Formula & Symmetry & Case & Theory & Theoretical band gap Eg [eV] & expt. \\
\hline
MoFeCoSi & #216 & - & PBEsol+DMFT & 0.00 & - \\
zirconium disulfide (ZrS2) & #186 & - & HSE06+D3(BJ) & 1.78 & ZrS2 (P-3m1): band gap = 1.82 eV \\
bcc sulfur hexafluoride & #229 & - & HISS & 10.76 & - \\
Cs2AuAs & Cmcm & - & evGW0@r2SCAN & 1.72 & - \\
MgSb2F8 & #12 & - & HSE06+D3(BJ) & 6.23 & - \\
TaRhPt & #44 & - & r²SCAN & 0.00 & - \\
HfTaNbC3 & #156 & -1.2% isotropic strain within the (11-20) plane & vdW-DF & 0.00 & - \\
ordered AlP0.5As0.5 & #160 & - & TM & 1.36 & - \\
LiScNiSi & F-43m & +1.2% biaxial strain in the (001) plane & BLYP & 0.62 & - \\
ordered Cd0.25Hg0.25Zn0.5Se & #111 & - & WC & 0.16 & - \\
Ba2RhTaO6 & #225 & - & GGA-PBEsol & 1.14 & - \\
CdI2-type SiS2 & P-3m1 & at 3 GPa & MS1 & 1.76 & - \\